{"formula": "Hf12TiN7", "sg": "R-3", "xc": "r2SCAN", "lowest optical phonon frequency at Γ [1/cm]": 92, "maximum phonon frequency ω_max at the Gamma point (no NAC) [1/cm]": 584}
{"formula": "Sc5ZrN6", "sg": "C2/m", "case": "(111)-oriented surface", "xc": "RPBE", "RPBE adsorption energy of OH [eV]": -1.76}
{"formula": "BaPdP2O7", "sg": "Pnma", "xc": "r2SCAN", "mean atomic volume [Å³/atom]": 14.6}
{"formula": "3R-zinc indium sulfide", "xc": "r2SCAN+rVV10", "computed minimum direct energy gap [eV]": 0.56, "expt.": "band gap = 2.86 eV (300 K, direct, allowed, optical)"}
{"formula": "silver dicyanamide", "sg": "P3121", "case": "(11-21)-oriented surface", "xc": "r2SCAN+rVV10", "surface energy per unit area [J/m2]": 0.28}
{"formula": "Na2Ti2Sb2O", "sg": "I4/mmm", "xc": "r2SCAN", "E_form [eV per atom]": -1.25}
{"formula": "Ba2La2O5", "sg": "Pnma", "case": "(100)-oriented surface", "xc": "r2SCAN", "surface energy per unit area [J/m2]": 0.76}
{"formula": "dihafnium silicide", "sg": "I4/mcm", "xc": "LDA", "shear modulus [GPa]": 107, "modulus of elasticity in tension [GPa]": 262}